Calculated properties

[DD-RSH-CAM + a hydrogenic model with r²SCAN's band mass] anatase titanium dioxide (space group I41/amd, #141), substitutional Ta impurity at the Ti site (remark: spin-orbit coupling matters here, and is left out; less sure for a partly filled d or f shell; this method missed its lab check): transition level ε(+1/0) measured from the VBM = 4.66 eV, transition level ε(+1/0) measured down from the CBM = 0.00 eV
[r2SCAN] Hf0.5Zr0.5O2:Ge (Pca2₁, Ge on 6.25% of cation sites), (001) film at -2% biaxial strain, one quasi-random Hf15Zr15Ge2O64 cell, uniform polarization reversal with the polar and spacer layers swapping roles (remark: the same calculation in r2SCAN+rVV10 missed its lab check; real films switch at far lower fields): intrinsic coercive field from max. dE/dP along the path, forward switching = 11.1 MV/cm, homogeneous-switching coercive field from the path's steepest slope, backward = 10.8 MV/cm
[B2GP-PLYP-D3(BJ)//ωB97X-D3(BJ)] gaseous Hf(OMe)4(OH2), name: aquatetramethoxohafnium (remark: not checked against measurements; more diffuse functions might bind the anion more; the ion is at best metastable): AEA = -0.11 eV, vertical detachment energy of the anion = 0.09 eV
[r²SCAN+rVV10] bare TiN(100), (1-ethyl-1,4-cyclohexadiene)(ethylbenzene)ruthenium adsorbed on a full inhibitor layer of butanal (bound by butanal → C4H7O* + ½ H2; 5.6 per nm²), less one molecule per cell,, 1.78 nm² cell (remark: not checked against measurements): energy of molecular adsorption, with negative values meaning bound = -0.76 eV
[r2SCAN] amorphous In-Ga-Zn-O (In:Ga:Zn = 1:3:6), Ga atom (with a share of the trapped electrons; neighbours O at 1.88, 1.93 and 1.97 Å; nearest metal Zn at 2.97 Å; 1.75 Å from the defect) at an O vacancy (charge 0; the missing O was bonded to 1 In, 1 Ga and 1 Zn; nearest metals Ga at 1.7 Å, In at 1.8 Å, Zn at 2.5 Å, Zn at 3.3 Å and Zn at 3.5 Å) (remark: not checked against measurements; a learned potential made the glass; with the core hole its sign may differ): initial-state Ga 1s core-level binding energy shift relative to the Ga average in the defect-free film = 0.37 eV, initial-state contribution to the Ga 1s binding energy shift, referenced to the same atom with no defect present = 0.09 eV
[r²SCAN+rVV10] amorphous InGaZnO4 surface bearing 6.9 OH groups per nm², reaction O-H* + O-AlEt2* → (O)2AlEt* + C2H6 (later ligand exchange; following O-H* + AlEt3 → O-AlEt2* + C2H6; the grafted Al is bonded to one O and one OH of the surface), 1.16 nm² cell (remark: this method missed its lab check on barriers; one patch of a glass that a learned potential made; other bonds change too; the products lie above the transition state; the saddle covers only part of the step): Ea (relative to the path's starting point) = 0.96 eV, overall energy barrier including desorption (largest rise from any state to a later one) = 1.18 eV
[ωB97M-V//ωB97X-D3(BJ)] gas-phase dissociative ionization e⁻ + InMe(O2CH) → InMe⁺ + O2CH + 2 e⁻ (remark: not checked against measurements): minimum energy thermochemically required for the reaction at 0 K = 10.44 eV
[PBE0-D3(BJ)//ωB97X-D3(BJ)] cleavage of the ReO–O bond in gas-phase ReO2 (remark: not checked against measurements; a ground state's spin is unsure; lacks the spin-orbit correction): D_0 = 6.86 eV
[HSE06] zinc-blende AlP (space group F-43m), O on P's site, charge +1, O relaxed off the site: oxygen–aluminum separation (3 closest Al atoms neighbouring O or its initial position) = 1.93 Å, O–Al bond-stretching force constant k (3 closest Al among the neighbours of O and of its original site) = 3.3 eV/Å², O–Al distance (4th nearest Al among the neighbors of O and of its original site) = 3.44 Å, O–Al stretching force constant for the 4th nearest Al among the neighbors of O and of its initial site = -0.7 eV/Å²
[r²SCAN+rVV10//rev-vdW-DF2] Al(Me-amd)Cl adsorbed on Al-terminated θ-CuAl2(001), Me-amd: N,N'-dimethylacetamidinate (remark: the same calculation in rev-vdW-DF2 missed its lab check): energy of formation from Al(s), CH4(g), NH3(g), HCl(g) and H2(g) = 1.15 eV
[PBEsol + Boltzmann transport] D513 Cu2Al3(11-20) with one adsorbed N atom per cell, 142 Å² surface cell (remark: the same calculation in r2SCAN missed its lab check on pure metals; a wider cell would probably scatter more): fraction of drift momentum lost in surface scattering, 1 - p (0 if specular) = 0.577, resistivity increase due to surface scattering times film thickness, per surface, for thick films, averaged over the direction of current flow = 15.54 μΩ cm nm, surface-scattering contribution to the resistivity–thickness product per surface, thick-film limit, current along [0001] = 19.12 μΩ cm nm, surface-scattering contribution to the resistivity–thickness product per surface, thick-film limit, current along [1-100] = 11.92 μΩ cm nm, diffuse scattering cross section per defect = 42.7 Å², increase in ρt over the clean surface, normalized to 1 defect per nm² = 11.50 μΩ cm nm
[r²SCAN ΔSCF on r²SCAN+rVV10 geometries] clean RuAl(110), surface Ru atom (bonded to 8 Al and 6 Ru; 2.1 Å below the surface's top heavy atom; one of 8 alike) (remark: its lab check passed, but had no case like this): Ru 3d5/2 BE shift from the substrate signal = 0.14 eV, initial-state contribution to the Ru 3d5/2 core-level shift relative to the substrate peak = 0.08 eV, core-hole screening contribution to the Ru 3d5/2 BE shift relative to the substrate signal = 0.06 eV
[HSE06 on r²SCAN geometries] amorphous In-Ga oxide (In:Ga = 2:1), O atom (bonded to 2 In and 1 Ga; 2.74 Å from the defect) at an O vacancy (charge +2; the missing O was bonded to 1 In and 2 Ga; nearest metals Ga at 2.3 Å, Ga at 2.4 Å, In at 2.4 Å, Ga at 3.1 Å and Ga at 3.1 Å) (remark: such values missed their lab check; a learned potential made the glass; the structure isn't a minimum in HSE06; includes a lasting rearrangement of the glass): ¹⁷O quadrupole coupling constant (C_Q) = 6.04 MHz
[optB88-vdW on rev-vdW-DF2 geometries] clean Cu(111), ordered monolayer of the phosphonic acid C12H27O3P (R-PO(OH)2 → RPO3* + H2, R = dodecyl), 4.55 molecules per nm², 1 per cell (remark: not checked against measurements): ΔE_rxn per molecule (vs uncoated surface + gas, negative if favourable) = -2.16 eV
[ωB97M-V//ωB97X-D3(BJ)] gas-phase dissociation LaH(vinyl)2⁻ → LaH(vinyl) + C2H3⁻ (remark: not checked against measurements): dissociation energy at 0 K = 3.21 eV
[r²SCAN+rVV10 with HSE06 band edges] 2H-molybdenum diselenide, substitutional Na impurity at the Mo site (remark: not converged with the cell's size; a charge may not be stable): transition level ε(+1/0) measured from the VBM = 0.06 eV, transition level ε(+1/0) measured down from the CBM = 1.34 eV
[HSE06] carbon (space group Fd-3m, #227), substitutional Ti, in its lowest form at each charge: lowest diagonal component of the elastic dipole tensor in its principal axes, for charge state -1 and a Fermi level at the valence band edge (positive if it swells the crystal) = 33.8 eV, middle of the three eigenvalues of the elastic dipole P, charge state q = -1, Fermi level pinned at the VBM, P > 0 for expansion = 33.8 eV, P_max(q = -1, EF = E_VBM), largest eigenvalue of the elastic dipole tensor (positive = expansion) = 41.6 eV
[HSE06] V_O defect in the interface region of a-Al2O3 on a-InGaZn4O7, 3.7 Å into the amorphous InGaZn4O7 from interface 1, at a site bonded to 1 In + 3 Zn (remark: one site in one model; one charge is only metastable; the glass itself may hold the carrier; not converged with the cell's size; a lower structure may be missing; this method missed its lab check; includes rebonding): vertical charge transition level above the VBM of amorphous InGaZn4O7 (charge +1 → +2) = 0.51 eV, energy gained by relaxing the defect in charge state +2 from the geometry of charge state +1 = 1.97 eV, offset ΔQ of the potential energy minima in the configuration coordinate diagram, +2/+1 = 16.9 amu^½ Å
[LDA on r²SCAN+rVV10 geometries] a free-standing (100) film of 5 cation layers cut from rock salt (Fm-3m) ZnO, bare (remark: not checked against measurements): surface formation energy (mean of both faces) = 0.97 J m-2, energy relative to bulk wurtzite (P63mc) = 435.7 meV per cation, energy of the crystal that it was cut from relative to the bulk wurtzite (P63mc) phase = 216.6 meV per cation, absolute difference in E_vac between the top and bottom surfaces = 0.01 eV
[PBEsol] w-ZnO with 8.33% Al and 4.17% compensating vacancies on the cation sublattice, stress-free, one quasi-random Zn42Al4O48 cell (remark: not checked against measurements): a-axis length = 3.219 Å, unit-cell parameter c = 5.171 Å
[r2SCAN] nickel monoaluminide (space group Pm-3m, #221), O interstitial, most stable site without zero-point energy, O next to 2 Al and 2 Ni: O Bader charge = -1.54 e, V_Bader(O) = 9.8 Å^3
[harmonic transition-state theory on r²SCAN+rVV10//rev-vdW-DF2] the reaction NH3* + Cl* → NH2* + HCl* on Rh(111) precovered with 4.0 Cl per nm², 1.01 nm² cell (remark: the same calculation in rev-vdW-DF2 missed its lab check on clean surfaces' barriers; an adsorbed state may be short-lived; only an estimate, as no saddle converged; the slab's lower magnetic state isn't used): log10 kb (s⁻¹ per site, unit coverages) at 300 °C = 10.6
[ωB97X-D3(BJ)] transition state of the gas-phase reaction Si(CH3)3(NHSi(CH3)3) + SiF(OH)(OSiH3)2 → Si(CH3)3(OSiF(OSiH3)2) + Si(CH3)3(NH2), singlet path; second reactant: a molecular model of a silanol beside a fluoride; surface modeled: silica: length of the forming H–N bond = 1.04 Å, Mayer bond order of the forming H-N bond = 0.83
[HSE06] an O vacancy with added 2 H near the interface of amorphous Al2O3 on amorphous In3GaZn2O8, 5.2 Å into the amorphous Al2O3 from interface 1 (remark: one site in one model; a nearby site is lower; a lower state of another sort isn't counted; a lower structure may be missing; the passivant doesn't stay bonded at the defect; not checked against measurements): reaction energy of passivation with H2 as the atomic reservoir, EF at midgap of amorphous In3GaZn2O8 (negative if exothermic) = -1.93 eV